formula	space group	method	result
InBr3	C2/m	HSE06@PBE	calculated minimum direct band gap 3.695 eV
Si3Ge	P-4m2	LDA	bulk modulus K 91 GPa